First-principles data

In8Se (I4/mmm), (110) surface, 16.0 Å thick film by vdW-DF3-opt2 => D(E) averaged from about 0.2 eV below to about 0.2 eV above EF 0.409 states/eV per atom